Crystal, Symmetry, Case, Method, Computed Eg [eV]
MgHg4STe4, I-4m2, +0.75% biaxial strain in the (001) plane, B3PW91, 0.63
ZnPt4Co, P4/mmm, -, DFT (PBEsol), 0.00
ZnHgTe2, P3m1, -, M08-SO, 2.15
Bi3GaIn2, I-4m2, fixed In2GaSb3 cell, DFT-LDA, 0.00
ZnBa2F6, P-3m1, +1.5% axial strain in the [0001] direction, r2SCAN meta-GGA, 6.70
Sc4GeO8, C2/m, fixed Ga4GeO8 cell, HSE06 hybrid DFT, 5.44
NiCu2Sn4, C2/m, +2% uniaxial strain along [001], HSE06 hybrid DFT, 0.00
PtMo3Hf2, R-3m, -, rev-vdW-DF2, 0.00